Calculated properties

binary-encounter-Bethe (BEB) theory on G0W0 levels//ωB97X-D3(BJ) run on gaseous Rh(MeCp)(C4H6), name: (butadiene)(methylcyclopentadienyl)rhodium (remark: not checked against measurements) finished: electron collisional ionisation rate coefficient in a Maxwellian plasma with kT_e = 2 eV = 2e-15 m³/s, electron collisional ionisation rate coefficient in a Maxwellian plasma with kT_e = 3 eV = 1.2e-14 m³/s, electron collisional ionisation rate coefficient in a Maxwellian plasma with kT_e = 5 eV = 5.9e-14 m³/s, electron collisional ionisation rate coefficient in a Maxwellian plasma with kT_e = 10 eV = 2.6e-13 m³/s
binary-encounter-Bethe (BEB) theory on G0W0 levels//ωB97X-D3(BJ) run on gaseous Nb(NtBu)(NEt2), name: (tert-butylimido)(diethylamido)niobium (remark: not checked against measurements; a ground state's spin is unsure) finished: electron collisional ionisation rate coefficient in a Maxwellian plasma with kT_e = 2 eV = 2.4e-15 m³/s, electron collisional ionisation rate coefficient in a Maxwellian plasma with kT_e = 3 eV = 1.3e-14 m³/s, electron collisional ionisation rate coefficient in a Maxwellian plasma with kT_e = 5 eV = 6.4e-14 m³/s, electron collisional ionisation rate coefficient in a Maxwellian plasma with kT_e = 10 eV = 2.8e-13 m³/s
binary-encounter-Bethe (BEB) theory on G0W0 levels//ωB97X-D3(BJ) run on gaseous Ag(PMe3), name: (trimethylphosphine)silver (remark: not checked against measurements) finished: electron collisional ionisation rate coefficient in a Maxwellian plasma with kT_e = 2 eV = 3.6e-15 m³/s, electron collisional ionisation rate coefficient in a Maxwellian plasma with kT_e = 3 eV = 1.3e-14 m³/s, electron collisional ionisation rate coefficient in a Maxwellian plasma with kT_e = 5 eV = 4.8e-14 m³/s, electron collisional ionisation rate coefficient in a Maxwellian plasma with kT_e = 10 eV = 1.8e-13 m³/s
binary-encounter-Bethe (BEB) theory on G0W0 levels//ωB97X-D3(BJ) run on gaseous ReS, name: rhenium monosulfide (remark: not checked against measurements; a ground state's spin is unsure) finished: electron collisional ionisation rate coefficient in a Maxwellian plasma with kT_e = 2 eV = 9.3e-16 m³/s, electron collisional ionisation rate coefficient in a Maxwellian plasma with kT_e = 3 eV = 5.6e-15 m³/s, electron collisional ionisation rate coefficient in a Maxwellian plasma with kT_e = 5 eV = 2.7e-14 m³/s, electron collisional ionisation rate coefficient in a Maxwellian plasma with kT_e = 10 eV = 1.1e-13 m³/s
binary-encounter-Bethe (BEB) theory on G0W0 levels//ωB97X-D3(BJ) run on gaseous AsCl2(NEtMe), name: dichloro(ethylmethylamino)arsine (remark: not checked against measurements) finished: electron collisional ionisation rate coefficient in a Maxwellian plasma with kT_e = 2 eV = 5.1e-16 m³/s, electron collisional ionisation rate coefficient in a Maxwellian plasma with kT_e = 3 eV = 4.4e-15 m³/s, electron collisional ionisation rate coefficient in a Maxwellian plasma with kT_e = 5 eV = 2.9e-14 m³/s, electron collisional ionisation rate coefficient in a Maxwellian plasma with kT_e = 10 eV = 1.5e-13 m³/s
binary-encounter-Bethe (BEB) theory on G0W0 levels//ωB97X-D3(BJ) run on gaseous BMe2(NH3), name: amminedimethylboron (remark: not checked against measurements) finished: electron collisional ionisation rate coefficient in a Maxwellian plasma with kT_e = 2 eV = 1.9e-15 m³/s, electron collisional ionisation rate coefficient in a Maxwellian plasma with kT_e = 3 eV = 7.3e-15 m³/s, electron collisional ionisation rate coefficient in a Maxwellian plasma with kT_e = 5 eV = 2.9e-14 m³/s, electron collisional ionisation rate coefficient in a Maxwellian plasma with kT_e = 10 eV = 1.1e-13 m³/s
binary-encounter-Bethe (BEB) theory on G0W0 levels//ωB97X-D3(BJ) run on gaseous GeH2Br, name: bromogermyl radical (remark: not checked against measurements) finished: electron collisional ionisation rate coefficient in a Maxwellian plasma with kT_e = 2 eV = 3.8e-16 m³/s, electron collisional ionisation rate coefficient in a Maxwellian plasma with kT_e = 3 eV = 2.9e-15 m³/s, electron collisional ionisation rate coefficient in a Maxwellian plasma with kT_e = 5 eV = 1.7e-14 m³/s, electron collisional ionisation rate coefficient in a Maxwellian plasma with kT_e = 10 eV = 7.7e-14 m³/s
binary-encounter-Bethe (BEB) theory on G0W0 levels//ωB97X-D3(BJ) run on gaseous Ir(MeCp)(CO)2, name: dicarbonyl(methylcyclopentadienyl)iridium (remark: not checked against measurements) finished: electron collisional ionisation rate coefficient in a Maxwellian plasma with kT_e = 2 eV = 1.3e-15 m³/s, electron collisional ionisation rate coefficient in a Maxwellian plasma with kT_e = 3 eV = 7.7e-15 m³/s, electron collisional ionisation rate coefficient in a Maxwellian plasma with kT_e = 5 eV = 4.2e-14 m³/s, electron collisional ionisation rate coefficient in a Maxwellian plasma with kT_e = 10 eV = 2e-13 m³/s
binary-encounter-Bethe (BEB) theory on G0W0 levels//ωB97X-D3(BJ) run on gaseous SnMe3(SMe), name: (methanethiolato)trimethyltin (remark: not checked against measurements) finished: electron collisional ionisation rate coefficient in a Maxwellian plasma with kT_e = 2 eV = 8.1e-16 m³/s, electron collisional ionisation rate coefficient in a Maxwellian plasma with kT_e = 3 eV = 5.9e-15 m³/s, electron collisional ionisation rate coefficient in a Maxwellian plasma with kT_e = 5 eV = 3.5e-14 m³/s, electron collisional ionisation rate coefficient in a Maxwellian plasma with kT_e = 10 eV = 1.7e-13 m³/s
binary-encounter-Bethe (BEB) theory on G0W0 levels//ωB97X-D3(BJ) run on gaseous Ru(O2CH)2, name: bis(formato)ruthenium (remark: not checked against measurements) finished: electron collisional ionisation rate coefficient in a Maxwellian plasma with kT_e = 2 eV = 3.9e-16 m³/s, electron collisional ionisation rate coefficient in a Maxwellian plasma with kT_e = 3 eV = 3e-15 m³/s, electron collisional ionisation rate coefficient in a Maxwellian plasma with kT_e = 5 eV = 2e-14 m³/s, electron collisional ionisation rate coefficient in a Maxwellian plasma with kT_e = 10 eV = 1e-13 m³/s
binary-encounter-Bethe (BEB) theory on G0W0 levels//ωB97X-D3(BJ) run on gaseous Sc(SiH3)3, name: tris(silyl)scandium (remark: not checked against measurements) finished: electron collisional ionisation rate coefficient in a Maxwellian plasma with kT_e = 2 eV = 9.7e-16 m³/s, electron collisional ionisation rate coefficient in a Maxwellian plasma with kT_e = 3 eV = 6.8e-15 m³/s, electron collisional ionisation rate coefficient in a Maxwellian plasma with kT_e = 5 eV = 3.8e-14 m³/s, electron collisional ionisation rate coefficient in a Maxwellian plasma with kT_e = 10 eV = 1.7e-13 m³/s
binary-encounter-Bethe (BEB) theory on G0W0 levels//ωB97X-D3(BJ) run on gaseous C2H3Cl, name: chloroethylene (remark: not checked against measurements) finished: electron collisional ionisation rate coefficient in a Maxwellian plasma with kT_e = 2 eV = 1.8e-16 m³/s, electron collisional ionisation rate coefficient in a Maxwellian plasma with kT_e = 3 eV = 1.6e-15 m³/s, electron collisional ionisation rate coefficient in a Maxwellian plasma with kT_e = 5 eV = 1.1e-14 m³/s, electron collisional ionisation rate coefficient in a Maxwellian plasma with kT_e = 10 eV = 5.8e-14 m³/s
binary-encounter-Bethe (BEB) theory on Hartree-Fock orbitals with an ωB97M-V threshold run on gaseous CrOF4, name: tetrafluorooxochromium (remark: not checked against measurements; its ionization threshold is unsure) finished: electron collisional ionisation rate coefficient in a Maxwellian plasma with kT_e = 2 eV = 7.3e-18 m³/s, electron collisional ionisation rate coefficient in a Maxwellian plasma with kT_e = 3 eV = 1.6e-16 m³/s, electron collisional ionisation rate coefficient in a Maxwellian plasma with kT_e = 5 eV = 2.4e-15 m³/s, electron collisional ionisation rate coefficient in a Maxwellian plasma with kT_e = 10 eV = 2.4e-14 m³/s
binary-encounter-Bethe (BEB) theory on Hartree-Fock orbitals with an ωB97M-V threshold run on gaseous Ti(OMe)4(NHMe2), name: (dimethylamine)tetramethoxotitanium (remark: not checked against measurements) finished: electron collisional ionisation rate coefficient in a Maxwellian plasma with kT_e = 2 eV = 5e-16 m³/s, electron collisional ionisation rate coefficient in a Maxwellian plasma with kT_e = 3 eV = 4.2e-15 m³/s, electron collisional ionisation rate coefficient in a Maxwellian plasma with kT_e = 5 eV = 3e-14 m³/s, electron collisional ionisation rate coefficient in a Maxwellian plasma with kT_e = 10 eV = 1.7e-13 m³/s
binary-encounter-Bethe (BEB) theory on G0W0 levels//ωB97X-D3(BJ) run on gaseous AlH2(NCO), name: dihydrido(isocyanato)aluminium (remark: not checked against measurements) finished: electron collisional ionisation rate coefficient in a Maxwellian plasma with kT_e = 2 eV = 1.3e-16 m³/s, electron collisional ionisation rate coefficient in a Maxwellian plasma with kT_e = 3 eV = 1.3e-15 m³/s, electron collisional ionisation rate coefficient in a Maxwellian plasma with kT_e = 5 eV = 9.5e-15 m³/s, electron collisional ionisation rate coefficient in a Maxwellian plasma with kT_e = 10 eV = 5.4e-14 m³/s
binary-encounter-Bethe (BEB) theory on G0W0 levels//ωB97X-D3(BJ) run on gaseous [ZnBr2]2, name: zinc dibromide dimer (remark: not checked against measurements) finished: electron collisional ionisation rate coefficient in a Maxwellian plasma with kT_e = 2 eV = 5.7e-16 m³/s, electron collisional ionisation rate coefficient in a Maxwellian plasma with kT_e = 3 eV = 4.9e-15 m³/s, electron collisional ionisation rate coefficient in a Maxwellian plasma with kT_e = 5 eV = 3.2e-14 m³/s, electron collisional ionisation rate coefficient in a Maxwellian plasma with kT_e = 10 eV = 1.6e-13 m³/s
binary-encounter-Bethe (BEB) theory on G0W0 levels//ωB97X-D3(BJ) run on gaseous SiBr3I, name: tribromoiodosilane (remark: not checked against measurements) finished: electron collisional ionisation rate coefficient in a Maxwellian plasma with kT_e = 2 eV = 6.8e-16 m³/s, electron collisional ionisation rate coefficient in a Maxwellian plasma with kT_e = 3 eV = 5.7e-15 m³/s, electron collisional ionisation rate coefficient in a Maxwellian plasma with kT_e = 5 eV = 3.6e-14 m³/s, electron collisional ionisation rate coefficient in a Maxwellian plasma with kT_e = 10 eV = 1.7e-13 m³/s
binary-encounter-Bethe (BEB) theory on G0W0 levels//ωB97X-D3(BJ) run on gaseous YH2, name: yttrium dihydride (remark: not checked against measurements) finished: electron collisional ionisation rate coefficient in a Maxwellian plasma with kT_e = 2 eV = 1.6e-15 m³/s, electron collisional ionisation rate coefficient in a Maxwellian plasma with kT_e = 3 eV = 6.9e-15 m³/s, electron collisional ionisation rate coefficient in a Maxwellian plasma with kT_e = 5 eV = 2.6e-14 m³/s, electron collisional ionisation rate coefficient in a Maxwellian plasma with kT_e = 10 eV = 8.6e-14 m³/s
binary-encounter-Bethe (BEB) theory on G0W0 levels//ωB97X-D3(BJ) run on gaseous InMe2(OiPr), name: isopropoxodimethylindium (remark: not checked against measurements) finished: electron collisional ionisation rate coefficient in a Maxwellian plasma with kT_e = 2 eV = 5.4e-16 m³/s, electron collisional ionisation rate coefficient in a Maxwellian plasma with kT_e = 3 eV = 4.3e-15 m³/s, electron collisional ionisation rate coefficient in a Maxwellian plasma with kT_e = 5 eV = 2.8e-14 m³/s, electron collisional ionisation rate coefficient in a Maxwellian plasma with kT_e = 10 eV = 1.5e-13 m³/s
binary-encounter-Bethe (BEB) theory on G0W0 levels//ωB97X-D3(BJ) run on gaseous CuClBr, name: bromochlorocopper (remark: not checked against measurements) finished: electron collisional ionisation rate coefficient in a Maxwellian plasma with kT_e = 2 eV = 2.1e-16 m³/s, electron collisional ionisation rate coefficient in a Maxwellian plasma with kT_e = 3 eV = 2e-15 m³/s, electron collisional ionisation rate coefficient in a Maxwellian plasma with kT_e = 5 eV = 1.3e-14 m³/s, electron collisional ionisation rate coefficient in a Maxwellian plasma with kT_e = 10 eV = 7e-14 m³/s
binary-encounter-Bethe (BEB) theory on G0W0 levels//ωB97X-D3(BJ) run on gaseous NbF5(C2H4), name: (ethylene)pentafluoroniobium (remark: not checked against measurements) finished: electron collisional ionisation rate coefficient in a Maxwellian plasma with kT_e = 2 eV = 7e-17 m³/s, electron collisional ionisation rate coefficient in a Maxwellian plasma with kT_e = 3 eV = 9.6e-16 m³/s, electron collisional ionisation rate coefficient in a Maxwellian plasma with kT_e = 5 eV = 9.6e-15 m³/s, electron collisional ionisation rate coefficient in a Maxwellian plasma with kT_e = 10 eV = 7e-14 m³/s
binary-encounter-Bethe (BEB) theory on G0W0 levels//ωB97X-D3(BJ) run on gaseous RhOF2, name: difluorooxorhodium (remark: not checked against measurements) finished: electron collisional ionisation rate coefficient in a Maxwellian plasma with kT_e = 2 eV = 6.9e-17 m³/s, electron collisional ionisation rate coefficient in a Maxwellian plasma with kT_e = 3 eV = 7.9e-16 m³/s, electron collisional ionisation rate coefficient in a Maxwellian plasma with kT_e = 5 eV = 6.8e-15 m³/s, electron collisional ionisation rate coefficient in a Maxwellian plasma with kT_e = 10 eV = 4.4e-14 m³/s
binary-encounter-Bethe (BEB) theory on G0W0 levels//ωB97X-D3(BJ) run on gaseous GeCl2I, name: dichloroiodogermyl radical (remark: not checked against measurements) finished: electron collisional ionisation rate coefficient in a Maxwellian plasma with kT_e = 2 eV = 5.2e-16 m³/s, electron collisional ionisation rate coefficient in a Maxwellian plasma with kT_e = 3 eV = 4.2e-15 m³/s, electron collisional ionisation rate coefficient in a Maxwellian plasma with kT_e = 5 eV = 2.6e-14 m³/s, electron collisional ionisation rate coefficient in a Maxwellian plasma with kT_e = 10 eV = 1.3e-13 m³/s
binary-encounter-Bethe (BEB) theory on G0W0 levels//ωB97X-D3(BJ) run on gaseous MoOI2, name: diiodooxomolybdenum (remark: not checked against measurements) finished: electron collisional ionisation rate coefficient in a Maxwellian plasma with kT_e = 2 eV = 7.9e-16 m³/s, electron collisional ionisation rate coefficient in a Maxwellian plasma with kT_e = 3 eV = 5.8e-15 m³/s, electron collisional ionisation rate coefficient in a Maxwellian plasma with kT_e = 5 eV = 3.3e-14 m³/s, electron collisional ionisation rate coefficient in a Maxwellian plasma with kT_e = 10 eV = 1.5e-13 m³/s